{"compound": "IrSbTe₄", "space_group": "No. 4", "method": "r²SCAN+rVV10", "calculated least direct gap [eV]": 0.48}
{"compound": "Ga₅Al₃As₈", "space_group": "No. 81", "method": "HSE06 hybrid DFT", "calculated least direct gap [eV]": 1.87}
{"compound": "AgUO₄", "space_group": "No. 65", "method": "HSE06 hybrid DFT", "calculated least direct gap [eV]": 1.79}
{"compound": "CdZnTe₂", "space_group": "No. 122", "method": "HSE06 hybrid DFT", "calculated least direct gap [eV]": 1.88, "calculated band gap with spin-orbit coupling [eV]": 1.59}